Computed values

We ran GGA-PBEsol on SnZnCdGeO₆ (R3) and found that its cell length a is 5.260 Å, its lattice parameter c is 14.33 Å, its mass density is 6.748 g/cm³, its avg. NN distance rNN is 1.976 Å, its shortest O–neighbor distance in the first coordination shell is 1.917 Å and its largest O–ligand distance in the first coordination shell is 2.281 Å.
When VTaO₅ (P2₁/m) (+1.2% biaxial strain in the (001) plane) is calculated with PBE+D3(BJ), the cell length a is 6.554 Å, the lattice constant b is 3.799 Å, the lattice parameter c is 6.913 Å, the mass density is 6.018 g/cm³, the avg. NN distance rNN is 1.798 Å and the shortest O–neighbor distance in the first coordination shell is 1.584 Å.
We ran GGA-PBEsol on TiSi₄C₅ (R3m) (+2% biaxial strain in the (0001) plane) and found that its cell length a is 3.176 Å, its lattice parameter c is 38.46 Å, its mass density is 3.267 g/cm³, its avg. NN distance rNN is 1.910 Å, its shortest C–neighbor distance in the first coordination shell is 1.884 Å and its largest C–ligand distance in the first coordination shell is 2.055 Å.
When ZrMoRu2N2 (P4mm) (at 4 GPa) is calculated with LDA, the cell length a is 2.952 Å, the lattice parameter c is 8.338 Å, the mass density is 9.540 g/cm³, the avg. NN distance rNN is 2.047 Å, the shortest Zr–neighbor distance in the first coordination shell is 2.134 Å and the largest Zr–ligand distance in the first coordination shell is 2.134 Å.
We ran GGA-PBE on Al₃YLa₂O₉ (P3̄m1) and found that its cell length a is 5.347 Å, its lattice parameter c is 6.541 Å, its mass density is 6.066 g/cm³ and its avg. NN distance rNN is 2.040 Å.
When CoMnSc₁₂Te₄ (P6̄2m) is calculated with GGA-PBEsol, the cell length a is 7.624 Å, the lattice parameter c is 7.489 Å, the mass density is 5.127 g/cm³, the avg. NN distance rNN is 2.796 Å, the shortest Co–neighbor distance in the first coordination shell is 2.584 Å and the largest Co–ligand distance in the first coordination shell is 2.584 Å.
When InSc₅N₆ (Cmmm) (+1% biaxial strain in the (100) plane) is calculated with r²SCAN, the cell length a is 4.509 Å, the lattice constant b is 13.76 Å, the lattice parameter c is 4.581 Å, the mass density is 4.948 g/cm³, the avg. NN distance rNN is 2.241 Å and the shortest In–neighbor distance in the first coordination shell is 2.255 Å.
We ran PBE+D3(BJ) on GeSiAs2Cl2 (C2) (+1.5% biaxial strain in the (001) plane) and found that its cell length a is 7.934 Å, its lattice constant b is 11.21 Å, its lattice parameter c is 5.148 Å, its mass density is 2.990 g/cm³, its avg. NN distance rNN is 2.180 Å and its shortest Cl–neighbor distance in the first coordination shell is 2.093 Å.
We ran GGA-PBEsol on MgGeNP (P3m1) and found that its cell length a is 3.557 Å, its lattice parameter c is 6.104 Å, its mass density is 3.522 g/cm³, its avg. NN distance rNN is 2.018 Å, its shortest P–neighbor distance in the first coordination shell is 2.334 Å and its largest P–ligand distance in the first coordination shell is 2.334 Å.
We ran GGA-PBEsol on Co₂NiB (Pnma) (+0.75% biaxial strain in the (001) plane) and found that its cell length a is 5.193 Å, its lattice constant b is 6.577 Å, its lattice parameter c is 4.264 Å, its mass density is 8.546 g/cm³, its avg. NN distance rNN is 2.016 Å and its shortest Ni–neighbor distance in the first coordination shell is 2.012 Å.
When Be₃CS (P3m1) (-1.2% biaxial strain in the (0001) plane) is calculated with PBE+D3(BJ), the cell length a is 3.085 Å, the lattice parameter c is 5.988 Å, the mass density is 2.392 g/cm³, the avg. NN distance rNN is 1.888 Å, the shortest Be–neighbor distance in the first coordination shell is 1.844 Å and the largest Be–ligand distance in the first coordination shell is 2.363 Å.
When rock-salt tin monophosphide (Fm3̄m) is calculated with GGA-PBEsol, the cell length a is 5.516 Å, the mass density is 5.923 g/cm³ and the avg. NN distance rNN is 2.758 Å. Measurements on it find a = 5.536 Å (NaCl type) and a density of 5.86 g/cm³ (NaCl type, high-pressure phase quenched to ambient, powder X-ray diffraction).
We ran PBE+D3(BJ) on HfVPtSe6 (P3m1) (-2% biaxial strain in the (11-20) plane) and found that its cell length a is 3.601 Å, its lattice parameter c is 16.39 Å, its mass density is 7.977 g/cm³, its avg. NN distance rNN is 2.544 Å, its shortest V–neighbor distance in the first coordination shell is 2.506 Å and its largest V–ligand distance in the first coordination shell is 2.549 Å.
When Ti₂WTa₄C₇ (Cm) (-1.6% biaxial strain in the (001) plane) is calculated with r²SCAN, the cell length a is 13.42 Å, the lattice constant b is 3.072 Å, the lattice parameter c is 7.697 Å, the mass density is 12.23 g/cm³, the avg. NN distance rNN is 2.152 Å and the shortest Ta–neighbor distance in the first coordination shell is 2.140 Å.
When Ti₂WHfO₈ (Pmm2) (+0.75% biaxial strain in the (001) plane) is calculated with GGA-PBEsol, the cell length a is 3.990 Å, the lattice constant b is 6.429 Å, the lattice parameter c is 8.116 Å, the mass density is 4.675 g/cm³, the avg. NN distance rNN is 1.883 Å and the shortest Ti–neighbor distance in the first coordination shell is 1.786 Å.
We ran rev-vdW-DF2 on alpha-SnO (P4/nmm) and found that its cell length a is 3.846 Å, its lattice parameter c is 4.845 Å, its mass density is 6.244 g/cm³, its avg. NN distance rNN is 2.246 Å, its shortest Sn–neighbor distance in the first coordination shell is 2.246 Å and its largest Sn–ligand distance in the first coordination shell is 2.246 Å. Experiment gives it a = 3.77 Å (tetragonal) and a density of 6.446 g/cm³ (tetragonal).
When LaPdGa2 (Cmmm) (at 9 GPa) is calculated with r²SCAN, the cell length a is 4.176 Å, the lattice constant b is 17.98 Å, the lattice parameter c is 4.187 Å, the mass density is 8.128 g/cm³, the avg. NN distance rNN is 2.649 Å and the average nearest-neighbor distance at the 6-coordinate Pd site is 2.562 Å.
When AlSc₂P₃ (P6̄m2) (at 7.5 GPa) is calculated with r²SCAN, the cell length a is 3.595 Å, the lattice parameter c is 9.198 Å, the mass density is 3.384 g/cm³, the avg. NN distance rNN is 2.566 Å, the shortest Al–neighbor distance in the first coordination shell is 2.527 Å and the largest Al–ligand distance in the first coordination shell is 2.527 Å.
We ran GGA-PBEsol on Mo₃W (P4/mmm) (+1.5% biaxial strain in the (001) plane) and found that its cell length a is 3.181 Å, its lattice parameter c is 6.209 Å, its mass density is 12.47 g/cm³, its avg. NN distance rNN is 2.732 Å, its shortest W–neighbor distance in the first coordination shell is 2.735 Å and its largest W–ligand distance in the first coordination shell is 2.735 Å.
We ran GGA-PBE on HfW (Cmmm) and found that its cell length a is 3.320 Å, its lattice constant b is 4.746 Å, its lattice parameter c is 4.669 Å, its mass density is 16.36 g/cm³ and its avg. NN distance rNN is 2.864 Å.
When SbNbC₂ (P6₃mc) is calculated with PBE+D3(BJ), the cell length a is 3.374 Å, the lattice parameter c is 14.27 Å, the mass density is 5.638 g/cm³ and the avg. NN distance rNN is 2.097 Å.
When Fe₄Ca₃Ge₄ (I4̄2m) is calculated with GGA-PBE, the cell length a is 7.391 Å and the lattice parameter c is 7.421 Å.
When AlGaIn₂P₄ (R3m) (+1.2% uniaxial strain along [11-20]) is calculated with GGA-PBE, the cell length a is 4.051 Å, the lattice parameter c is 39.71 Å, the mass density is 3.943 g/cm³, the avg. NN distance rNN is 2.431 Å, the shortest In–neighbor distance in the first coordination shell is 2.527 Å and the largest In–ligand distance in the first coordination shell is 2.582 Å.
When IrTiHf₂Si₄ (Pm) (-2.25% uniaxial strain along [010]) is calculated with r²SCAN, the cell length a is 5.030 Å, the lattice constant b is 3.697 Å, the lattice parameter c is 6.692 Å, the mass density is 9.470 g/cm³, the avg. NN distance rNN is 2.489 Å and the shortest Ti–neighbor distance in the first coordination shell is 2.592 Å.